Computed values

According to r²SCAN+rVV10 with HSE06 band edges, Va_O in ScVTe2O8 (P2_1/c) (Wyckoff position 4e (0.24, 0.57, 0.86), at the chemical potential limit most favorable to the defect) has a formation energy at the VBM for charge state +2 of -3.47 eV and a formation energy at the VBM for charge state +1 of -0.92 eV.
At the r²SCAN+rVV10 with HSE06 band edges level, Te_i in InAlTe3 (Cc) (at the chemical potential limit most favorable to the defect) shows a formation energy at the VBM for charge state +2 of 0.93 eV, a formation energy at the VBM for charge state +1 of 1.04 eV, a formation energy at the VBM for charge state 0 of 1.26 eV, a formation energy at the VBM for charge state -1 of 3.11 eV and a formation energy at the VBM for charge state -2 of 4.36 eV.
According to r²SCAN with HSE06 band edges, an Er atom occupying an Ag lattice site in Ag₂SiO₃ (P2₁2₁2₁) (site 4a at 0.1 0.13 0.62, in equilibrium with the phases into which the crystal would decompose) (remark: further charges may be stable) has a formation energy at the VBM for charge state +2 of 0.29 eV.
At the r²SCAN with HSE06 band edges level, Va_O in bismuth platinate pyrochlore (8a site at x = 0.12, y = 0.12, z = 0.12, in equilibrium with the competing phases the host would decompose into) (remark: further charges may be stable) shows a formation energy at the VBM for charge state +2 of -1.89 eV.
According to r²SCAN+rVV10 with HSE06 band edges, Li_Zn in CsErZnSe3 (Cmcm) (at the chemical potential limit most favorable to the defect) (remark: further charges may be stable) has a formation energy at the VBM for charge state +1 of 0.98 eV, a formation energy at the VBM for charge state 0 of 0.80 eV and a formation energy at the VBM for charge state -1 of 1.00 eV.
According to r²SCAN with HSE06 band edges, C_O in Y2MoO3(SeO3)3 (P-1) (Wyckoff 2i, x = 0.08, y = 0.6, z = 0.38, growth conditions giving the defect its lowest formation energy) (remark: further charges may be stable) has a formation energy at the VBM for charge state +4 of -1.70 eV, a formation energy at the VBM for charge state +3 of 0.17 eV, a formation energy at the VBM for charge state +2 of 1.83 eV, a formation energy at the VBM for charge state +1 of 4.28 eV, a formation energy at the VBM for charge state 0 of 7.89 eV and a formation energy at the VBM for charge state -1 of 10.28 eV.
According to r²SCAN with HSE06 band edges, Va_Ag in ordered AgCd0.5Zn1.5GaS4 (P1) (Wyckoff site 1a, (x, y, z) = (0, 0, 0), atomic chemical potentials minimizing the defect formation energy) (remark: further charges may be stable) has a formation energy at the VBM for charge state +1 of 1.48 eV, a formation energy at the VBM for charge state 0 of 1.28 eV and a formation energy at the VBM for charge state -1 of 1.58 eV.
According to r²SCAN+rVV10 with HSE06 band edges, N_Te in ordered Hg0.125Cd0.875Te (F-43m) (Wyckoff position 16e (0.38, 0.38, 0.38), at the chemical potential limit most favorable to the defect) has a formation energy at the VBM for charge state +1 of 4.83 eV, a formation energy at the VBM for charge state 0 of 4.14 eV and a formation energy at the VBM for charge state -1 of 4.20 eV.